crystal; space group; system; measured; method; remark; result
BaSrZn2Cl8; I-4; -; -; DFT-r2SCAN; -; "energy at which optical absorption first reaches 10 per micrometre 5.770 eV; reflectivity R(λ = 589 nm) 8.290 %; real refractive index (589 nm) 1.809; 589 nm extinction coefficient 0.000; real refractive index (193 nm) 2.338; 193 nm extinction coefficient 0.432"
Cd4SSeTe2; I-42m; -; -; DFT-PBEsol; -; "energy at which optical absorption first reaches 10 per micrometre 2.168 eV; reflectivity R(λ = 589 nm) 27.27 %; real refractive index (589 nm) 3.121; 589 nm extinction coefficient 0.425; real refractive index (193 nm) 1.710; 193 nm extinction coefficient 2.243"
InGa4AlP6; Pmm2; -; -; DFT-HSE06; -; "energy at which optical absorption first reaches 10 per micrometre 3.330 eV; reflectivity R(λ = 589 nm) 25.81 %; real refractive index (589 nm) 3.065; 589 nm extinction coefficient 0.000; real refractive index (193 nm) 1.946; 193 nm extinction coefficient 2.795"
PtRaCl6; R-3m; biaxial ε∥ = -0.75%, (0001) plane; -; MN12-SX; -; "energy at which optical absorption first reaches 10 per micrometre 3.957 eV; reflectivity R(λ = 589 nm) 12.51 %; real refractive index (589 nm) 2.094; 589 nm extinction coefficient 0.000; real refractive index (193 nm) 1.776; 193 nm extinction coefficient 1.038"
Ca5Bi2O2; P4/mmm; +3.6% biaxial strain in the (001) plane; -; SOGGA11; -; "energy at which optical absorption first reaches 10 per micrometre 1.806 eV; reflectivity R(λ = 589 nm) 32.44 %; real refractive index (589 nm) 3.388; 589 nm extinction coefficient 0.897; real refractive index (193 nm) 0.951; 193 nm extinction coefficient 1.509"
FeBaSbO6; P312; cell parameters taken from BaRuSbO6; -; DFT-HSE06; -; "energy at which optical absorption first reaches 10 per micrometre 3.169 eV; reflectivity R(λ = 589 nm) 16.42 %; real refractive index (589 nm) 2.362; 589 nm extinction coefficient 0.000; real refractive index (193 nm) 1.555; 193 nm extinction coefficient 0.647"
In4Al2Sb3As3; P-4m2; +2.4% biaxial strain in the (001) plane, other dimensions held; -; DFT-r2SCAN; -; "energy at which optical absorption first reaches 10 per micrometre 1.649 eV; reflectivity R(λ = 589 nm) 37.86 %; real refractive index (589 nm) 3.849; real refractive index (193 nm) 0.926; 193 nm extinction coefficient 2.196"
AlGaIn2N4; Amm2; -0.5% axial strain in the [100] direction; -; DFT-r2SCAN; -; "energy at which optical absorption first reaches 10 per micrometre 2.824 eV; reflectivity R(λ = 589 nm) 19.44 %; real refractive index (589 nm) 2.539; 589 nm extinction coefficient 0.287; real refractive index (193 nm) 2.413; 193 nm extinction coefficient 1.212"
CdZnCaSeO6; R3; -; -; DFT-HSE06; doubtful: the cells may differ in a second way, such as a distortion that only some of them made, so their differences needn't come from the stated change; energy at which optical absorption first reaches 10 per micrometre 5.044 eV
YScCu2Te4; P2/m; -; -; DFT-HSE06; -; "energy at which optical absorption first reaches 10 per micrometre 1.839 eV; reflectivity R(λ = 589 nm) 39.17 %; real refractive index (589 nm) 4.054; 589 nm extinction coefficient 1.056; real refractive index (193 nm) 2.022; 193 nm extinction coefficient 1.842"
Bi4Sr4K2RbCs; I4mm; biaxial ε∥ = +1.6%, (001) plane; -; MN15-L; -; "energy at which optical absorption first reaches 10 per micrometre 1.633 eV; reflectivity R(λ = 589 nm) 43.89 %; real refractive index (589 nm) 3.962; 589 nm extinction coefficient 1.903; real refractive index (193 nm) 0.899; 193 nm extinction coefficient 0.837"
AgSbS2; Pnma; -; -; r2SCAN+D3(BJ); -; "energy at which optical absorption first reaches 10 per micrometre 2.034 eV; reflectivity R(λ = 589 nm) 38.39 %; real refractive index (589 nm) 4.180; 589 nm extinction coefficient 0.556; real refractive index (193 nm) 1.749; 193 nm extinction coefficient 1.819"
TiZnO3; Pnma; cell parameters taken from CdTiO3; -; GW (G0W0@HSE06); -; "energy at which optical absorption first reaches 10 per micrometre 4.208 eV; reflectivity R(λ = 589 nm) 16.58 %; real refractive index (589 nm) 2.374; 589 nm extinction coefficient 0.000; real refractive index (193 nm) 1.884; 193 nm extinction coefficient 1.082"
Zn2BaSi2O7; Cmcm; -; -; SCAN0; -; "energy at which optical absorption first reaches 10 per micrometre 7.702 eV; reflectivity R(λ = 589 nm) 5.457 %; real refractive index (589 nm) 1.610; 589 nm extinction coefficient 0.000; real refractive index (193 nm) 1.782; 193 nm extinction coefficient 0.001"
2H-WTe2; P63/mmc; -1.5% axial strain in the [11-20] direction; -; rev-vdW-DF2; doubtful; energy at which optical absorption first reaches 10 per micrometre 1.371 eV
HfTiGe2O8; I-4; +1.6% biaxial strain in the (001) plane; -; DD-PBE0; -; "energy at which optical absorption first reaches 10 per micrometre 4.212 eV; reflectivity R(λ = 589 nm) 13.98 %; real refractive index (589 nm) 2.194; 589 nm extinction coefficient 0.000; real refractive index (193 nm) 2.464; 193 nm extinction coefficient 0.903"
MgZn7S7Se; P3m1; on the lattice of CdZn7S7Se; -; DFT-PBEsol; -; "energy at which optical absorption first reaches 10 per micrometre 3.396 eV; reflectivity R(λ = 589 nm) 21.93 %; real refractive index (589 nm) 2.759; 589 nm extinction coefficient 0.079; real refractive index (193 nm) 2.224; 193 nm extinction coefficient 2.152"
cubic CdKF3; -; -; CdKF3 (Pnma): refractive index = 1.46 (at 589 nm); MS-B86bl; -; "energy at which optical absorption first reaches 10 per micrometre 5.463 eV; reflectivity R(λ = 589 nm) 3.757 %; real refractive index (589 nm) 1.481; 589 nm extinction coefficient 0.000; real refractive index (193 nm) 1.711; 193 nm extinction coefficient 0.404"
cubic ZrPbO3; Pm-3m; -; ZrPbO3 (Pbam): refractive index = 2.16 (at 589 nm, least principal value); GW (G0W0@r2SCAN); -; "energy at which optical absorption first reaches 10 per micrometre 3.788 eV; reflectivity R(λ = 589 nm) 19.21 %; real refractive index (589 nm) 2.560; 589 nm extinction coefficient 0.000; real refractive index (193 nm) 2.581; 193 nm extinction coefficient 1.656"
Ba3As2S8; P-3m1; -1.5% biaxial strain in the (0001) plane; -; DD-r2SCANH; -; "energy at which optical absorption first reaches 10 per micrometre 4.291 eV; reflectivity R(λ = 589 nm) 15.83 %; real refractive index (589 nm) 2.321; 589 nm extinction coefficient 0.000; real refractive index (193 nm) 2.901; 193 nm extinction coefficient 1.007"
ZnSb2SeSCl2; Cm; -; -; DFT-HSE06; -; "energy at which optical absorption first reaches 10 per micrometre 2.752 eV; reflectivity R(λ = 589 nm) 29.64 %; real refractive index (589 nm) 3.388; 589 nm extinction coefficient 0.072; real refractive index (193 nm) 1.673; 193 nm extinction coefficient 2.100"
CdAs2; I4122; biaxial ε∥ = +1%, (110) plane; -; DFT-HSE06; -; "energy at which optical absorption first reaches 10 per micrometre 2.159 eV; reflectivity R(λ = 589 nm) 36.93 %; real refractive index (589 nm) 4.053; 589 nm extinction coefficient 0.415; real refractive index (193 nm) 1.429; 193 nm extinction coefficient 2.263"
SeOCl2; P21/m; -; -; rev-vdW-DF2; -; "energy at which optical absorption first reaches 10 per micrometre 3.048 eV; reflectivity R(λ = 589 nm) 18.07 %; real refractive index (589 nm) 2.478; 589 nm extinction coefficient 0.000; real refractive index (193 nm) 1.711; 193 nm extinction coefficient 0.313"
ZnSnMg2O4; P2/m; under 16 GPa; -; SOGGA; -; "energy at which optical absorption first reaches 10 per micrometre 1.240 eV; reflectivity R(λ = 589 nm) 21.52 %; real refractive index (589 nm) 2.294; 589 nm extinction coefficient 0.918; real refractive index (193 nm) 2.025; 193 nm extinction coefficient 1.091"